DFT results

ZrSSe (Se-Zr-S from the bottom) on SnS2 bilayer in AbC BcA stacking, bottom-up stacking notation, uppercase anions, strained into a commensurate 1×1 cell by DFT (LDA) (remark: not checked against measurements) → VBM relative to the vacuum level above -5.830 eV, conduction band edge Ec relative to the vacuum level on the upper side -5.497 eV
6-layer MoS2 stacked AbA BcB AbA CaC BcB CaC from bottom to top, stacking order: bottom → top, anions: uppercase by optB86b-vdW (remark: not checked against measurements) → VBM relative to the vacuum level above -5.427 eV, conduction band edge Ec relative to the vacuum level on the upper side -4.522 eV
heterobilayer of SnSSe over SnS2, stacked AbC BaC, with atomic planes Se, Sn, S from the bottom up in the upper layer, bottom-up stacking notation, uppercase anions, strained into a commensurate 1×1 cell by DFT (LDA) (remark: not checked against measurements) → VBM relative to the vacuum level above -6.304 eV, conduction band edge Ec relative to the vacuum level on the upper side -5.721 eV
stack of two α-In2Se3-type In2S3 quintuple layers in the AbBcA BaCcB configuration with their tetrahedrally coordinated sides at the outer surfaces, 1 GPa out-of-plane compression, bottom-to-top site notation, anions capitalized by rev-vdW-DF2 (remark: not checked against measurements; a layer's own planes slip at some shifts, so it may keep its form only by symmetry) → VBM relative to the vacuum level above -5.529 eV, conduction band edge Ec relative to the vacuum level on the upper side -4.735 eV